Within r²SCAN+rVV10, Ba2SnSbO6 (No. 225) is found to have a modulus of elasticity in shear of 90 GPa and a tensile modulus of 226 GPa.
Within DFT (r2SCAN), AlSi4C4N (No. 156) is found to have a modulus of elasticity in shear of 181 GPa and a tensile modulus of 428 GPa.
Within r²SCAN+rVV10, Na2BiAsS4 (No. 1) is found to have a modulus of elasticity in shear of 14 GPa and a tensile modulus of 36 GPa.
Within DFT (r2SCAN), V3CAs (No. 63) is found to have a modulus of elasticity in shear of 87 GPa and a tensile modulus of 229 GPa.
TcAlGe (No. 129) was studied in DFT (r2SCAN), where its modulus of elasticity in shear equals 148 GPa and its tensile modulus equals 351 GPa.
Within r²SCAN+U, VO2 (No. 51) is found to have a modulus of elasticity in shear of 112 GPa and a tensile modulus of 291 GPa.
Within DFT (r2SCAN), Cs6Rb2HfSnO8 (No. 1) is found to have a modulus of elasticity in shear of 9 GPa and a tensile modulus of 23 GPa.
Within DFT (r2SCAN), Ti6AlC4 (Cmcm) is found to have a modulus of elasticity in shear of 137 GPa and a tensile modulus of 332 GPa.
Nd(OH)2F (P21/m) was studied in r²SCAN+rVV10, where its modulus of elasticity in shear equals 31 GPa and its tensile modulus equals 81 GPa.
Within r²SCAN+U, Ba2YCoO5 (P21/c) is found to have a modulus of elasticity in shear of 40 GPa and a tensile modulus of 104 GPa.
Pu2C3-type Th2C3 was studied in DFT (r2SCAN), where its modulus of elasticity in shear equals 87 GPa and its tensile modulus equals 219 GPa.
Within r²SCAN+rVV10, ordered Ga0.75Al0.25As (No. 156) is found to have a modulus of elasticity in shear of 46 GPa and a tensile modulus of 115 GPa.
ScAlSi (No. 63) was studied in DFT (PBEsol), where its modulus of elasticity in shear equals 65 GPa and its tensile modulus equals 158 GPa.
Within DFT (r2SCAN), Al4GeAs2Se (No. 111) is found to have a modulus of elasticity in shear of 40.8 GPa and a tensile modulus of 102 GPa.
CsMgBr3 (No. 221) was studied in DFT (r2SCAN), where its modulus of elasticity in shear equals 18 GPa and its tensile modulus equals 44 GPa.
TiAl3-type TaPt3 was studied in DFT (r2SCAN), where its modulus of elasticity in shear equals 118 GPa and its tensile modulus equals 311 GPa.
Li2AgTaTe4 (No. 111) was studied in DFT (r2SCAN), where its modulus of elasticity in shear equals 5 GPa and its tensile modulus equals 14 GPa.
BaCu6O4 (No. 98) was studied in r²SCAN+U, where its modulus of elasticity in shear equals 9 GPa and its tensile modulus equals 25 GPa.
Within DFT (r2SCAN), Li2RuSi3 (No. 194) is found to have a modulus of elasticity in shear of 65 GPa and a tensile modulus of 163 GPa.
Al2B5 (No. 12) was studied in DFT (r2SCAN), where its modulus of elasticity in shear equals 111 GPa and its tensile modulus equals 275 GPa.
CsRbCdSnTe4 (P-42c) was studied in r²SCAN+rVV10, where its modulus of elasticity in shear equals 12 GPa and its tensile modulus equals 29 GPa.
ordered Cd0.8Zn0.2S (No. 82) was studied in r²SCAN+rVV10, where its modulus of elasticity in shear equals 19 GPa and its tensile modulus equals 52 GPa.
MgBe4Te4S (No. 160) was studied in r²SCAN+rVV10, where its modulus of elasticity in shear equals 35 GPa and its tensile modulus equals 87 GPa.
Zn2SnSiN4 (Pmn21) was studied in DFT (r2SCAN), where its modulus of elasticity in shear equals 93 GPa and its tensile modulus equals 237 GPa.
K3BaHf2W2O12 (No. 115) was studied in DFT (r2SCAN), where its modulus of elasticity in shear equals 117 GPa and its tensile modulus equals 291 GPa.
WO2(SeO3) (No. 14) was studied in r²SCAN+D4, where its modulus of elasticity in shear equals 30 GPa and its tensile modulus equals 75 GPa.
Within DFT (r2SCAN), CoRhAl6 (No. 157) is found to have a modulus of elasticity in shear of 73 GPa and a tensile modulus of 186 GPa.
Ba2CeThAs4 (No. 74) was studied in r²SCAN+rVV10, where its modulus of elasticity in shear equals 35 GPa and its tensile modulus equals 89 GPa.
Within r²SCAN+rVV10, Cu15In4CrS20 (No. 82) is found to have a modulus of elasticity in shear of 20 GPa and a tensile modulus of 56 GPa.
SrIn2As2 (No. 194) was studied in r²SCAN+rVV10, where its modulus of elasticity in shear equals 33 GPa and its tensile modulus equals 82 GPa.
Within r²SCAN+rVV10, Ba11Cd6Sb12 (No. 12) is found to have a modulus of elasticity in shear of 23 GPa and a tensile modulus of 56 GPa.
Within DFT (r2SCAN), PON (No. 217) is found to have a modulus of elasticity in shear of 27 GPa and a tensile modulus of 50 GPa.